| crystal | space group | case | theory | remark | result |
|---|---|---|---|---|---|
| SiHCl2 adsorbate on tetragonal WSi2(112) (Si termination) precovered with N(CH3)2 at 4.0 nm⁻² | - | A = 1.24 nm² | RPBE//rev-vdW-DF2 | the same calculation in rev-vdW-DF2 missed its lab check on clean surfaces | E_form (ref. HCl(g), SiH4(g), H2(g)) -0.48 eV |
| HfO4Zr | Pc, monoclinic | hafnium-site chromium, polar orthorhombic phase, Hf and Zr in alternate (001) planes, charge -2, spin 2, about C1 symmetry, nucleus: Hf with 7 O at 2.04 to 2.29 Å, 3.69 Å from the atom with the most spin | r2SCAN on HSE06 geometries | hardly checked against measurements for such a metal; the isotropic part lacks core polarization | isotropic component of the ¹⁷⁷Hf hyperfine tensor 0.75 MHz; dipolar ¹⁷⁷Hf hyperfine coupling constant T (A∥ = a_iso + 2T) 0.07 MHz |
| N2OSi2 | - | recoiling N atom, sinoite lattice with c < b < a, 3-fold Si-coordinated site, cell size 200 atoms, temperature 0 K, [-0.36 -1 0.1] knock-on, 69° off the vector to a bonded neighbour, O atom 4.1 Å ahead with a lateral offset of 0.2 Å, one simulation with 17.2 eV transferred to the struck atom | r2SCAN molecular dynamics | - | PKA displacement at t = 2.92 fs 0.44 Å; PKA displacement at t = 3.66 fs 0.55 Å; PKA displacement at t = 5.15 fs 0.76 Å; PKA displacement at t = 8.31 fs 1.17 Å; PKA displacement at t = 11.83 fs 1.56 Å; PKA displacement at t = 17.13 fs 2.03 Å |
| amorphous Ta2O5 with 4.7×10¹⁴ OH/cm² | - | reaction O-H* + O-Ti(OiPr)3* → (O)2Ti(OiPr)2* + iPrOH (later ligand exchange; following O-H* + Ti(OiPr)4 → O-Ti(OiPr)3* + iPrOH; the grafted Ti is bonded to two O and one OH of the surface), surface supercell of 1.27 nm² | r2SCAN+rVV10 | one patch of a glass that a learned potential made | ZPE correction to the activation barrier, measured from the start of the path -0.10 eV |
| cubic AlN (110) slab model (rock salt, Fm-3m, 10 cation layers, no substrate) | - | 2 adsorbed HF per face in a 2×2 cell (46 Å²) | LDA on r2SCAN+rVV10 geometries | not checked against measurements; sensitive to the arrangement of H | size of the vacuum-level shift from one face to the other 0.00 eV |
| α-cristobalite SiO2(101) with 4.9 single silanols per nm² | - | band of the symmetric Si-C stretch of CH3 bonded to Si (one mode per cell) at the reacting site after the step O-H* + SiMe3(NMe2) → O-SiMe3* + HNMe2, 1.6 nm² cell | HSE06-D3(BJ) | not checked against measurements; the product may have lower forms; less sure, as it couples to atoms that were held | out-of-plane IR intensity per cell 5.6 km/mol |
| ZnS | F-43m | Al on Zn's site at the intrinsic stacking fault on (111), charge +1 | PBEsol on r2SCAN geometries | not checked against measurements | dopant segregation energy at the site closest to the fault plane, taken from the side of the polar fault with the lower dopant energy, negative values meaning segregation is favored 0.001 eV; minimum segregation energy over sites near the planar fault, for the side of the polar fault on which the defect has the lower energy, negative if bound to the fault -0.011 eV |
| perovskite-type SrHfO3 in which zinc replaces 1 of the hafnium atoms and lanthanum replaces 2 of the strontium atoms in 8 formula units | - | lowest-energy config. found, stress = 0, SG P1, pseudocubic a ≤ b ≤ c, single domain, 0 K, const. strain | GGA-PBEsol | the same calculation in r2SCAN+rVV10 missed its lab check | average static dielectric constant 29.5; static ε_r (E ∥ a) 30.1; b-axis static k value 29.1; static dielectric tensor component ε_cc 29.2 |
| polar o-phase (Pca21) Hf0.5Zr0.5O2 (100) film with 6 layers of metal ions and vacuum on both sides | - | polar axis c, alternating Hf and Zr cation planes, 1×2 surface supercell, unpassivated, 2 Lu_Hf + 1 V_O per 51 Å² cell, dopants in the middle layers | r2SCAN on r2SCAN+rVV10 geometries | not checked against measurements; includes a rearrangement of a face | solution energy of Lu taking up bixbyite Lu2O3 and giving off monoclinic HfO2 0.530 eV per Lu |
| parallel MgBr2-on-HfSe2 heterobilayer sliding from the AbC AbC to the AbC BcA configuration | - | site letters run upward, cations lowercase and anions uppercase, layers constrained to equal in-plane lattice constants | rev-vdW-DF2 | not checked against measurements | lattice constant 3.769 Å; Δ(V_vac,top − V_vac,bottom) -51.2 mV; switchable 2D polarisation (half the magnitude of the change in vertical dipole per unit area) 0.227 pC/m |
| reaction Ti(N(CH3)2)3Cp(g) + 8 Al(CH3)2Cl(g) + 9/2 H2(g) → Al3Ti(s) + AlCp(g) + 4 Al(CH3)Cl2(g) + 3 HCN(g) + 15 CH4(g) | - | - | RPBE//rev-vdW-DF2 | this method missed its lab check, putting depositions too far uphill | reaction energy from total electronic energies -4.25 eV; reaction free energy at 200 °C with each gas at 1 bar -9.07 eV; reaction free energy at 300 °C with each gas at 1 bar -10.10 eV; reaction free energy at 400 °C with each gas at 1 bar -11.10 eV |
| solid Zn2(C9H18NO)2(Et)2 (C9H18NO has SMILES CC1(C)CCCC(C)(C)N1[O-]) | - | molecular crystal, space group P-1, 1 formula unit per primitive cell, idealized ordered version of a disordered crystal | rev-vdW-DF2 | this method missed its lab check on differences between like compounds; melting and decomposition are ignored; this method overstates metal-organics' vapor pressures, on average over tenfold; this functional's sublimation energies depend on the pseudopotentials | decimal logarithm of the saturated vapour pressure in Pa at 25 °C -5.1; decimal logarithm of the saturated vapour pressure in Pa at 125 °C 0.4; decimal logarithm of the saturated vapour pressure in Pa at 175 °C 2.2; decimal logarithm of the saturated vapour pressure in Pa at 225 °C 3.7; T_sub(P_vap = 1 Torr) 446 K |
| O vacancy with 2 N in place of 2 O beside it near the interface of amorphous SiO2 on β-Ga2O3(-201) | - | 1.0 Å into β-Ga2O3 from interface 1 | HSE | one site in one model; this method missed its lab check | Fermi contact coupling of 14N at the atom carrying the most spin, charge state +3 31.4 MHz |
| the gas-phase protolysis Ta((CH3)3CN)(N(CH3)2)3 + CH3CH(CH3)OH → Ta(CH3CH(CH3)O)((CH3)3CN)(N(CH3)2)2 + HN(CH3)2 | - | - | r2SCAN-D4//ωB97X-D3(BJ) | the same calculation in ωB97M-V missed its lab check on transition metals' reaction enthalpies | heat of reaction ΔH at 298 K -65.4 kJ mol⁻¹ |
| alpha-Al2O3 | R-3c, rhombohedral | nitrogen–zirconium complex (N_O–Zr_Al), charge -1, spin 1/2, about C1 symmetry, nucleus: N with 3 Al at 1.83 to 1.92 Å and 1 Zr at 2.06 Å, part of the defect, 2.06 Å from the atom with the most spin | PBEsol on HSE06 geometries | - | ¹⁴N isotropic hyperfine coupling constant -1.20 MHz; axial part b of the ¹⁴N hyperfine interaction (A∥ = a_iso + 2b) 0.26 MHz; ¹⁴N quadrupole coupling constant e²qQ/h -1.32 MHz; local spin population from Voronoi analysis -0.003 electrons |
| beta-Ga2O3 | C2/m, monoclinic | calcium–vacancy complex (Ca_Ga–V_O), charge +2, spin 1/2, on the Ga site with 4 O at a mean 1.84 Å and the O site with 3 Ga at a mean 1.91 Å, about C1 symmetry, nucleus: Ga with 6 O at 1.92 to 2.08 Å, 2.06 Å from the atom with the most spin | PBEsol on HSE06 geometries | the sign means little, as η is near 1 | ⁶⁹Ga quadrupole coupling constant -10.3 MHz |